Calculated properties

Formula, Symmetry, System, Method, Cell volume per atom [Å3/atom]
Cd₅S₂SeTe₂, "R3m, no. 160", -2.25% strain applied along the [0001] axis, LDA, 28
Zr₄Co₄Sb₃As, "P4̄3m, no. 215", -, RPBE, 19